Computed values

When the (01-1) surface of triclinic Ca4ZrN4 in P-1 is calculated with r²SCAN, the surface energy is 1.05 J m⁻².